Simulation summary

Q: What does PET-OMat-S (machine-learned potential) give for stannite CZGeS (uniaxial [001] strain of +1%)?
A: The energy difference ΔE with respect to the unstrained lattice is 0.360 meV atom⁻¹ and the uniaxial stress σ (positive in tension) is 0.609 GPa.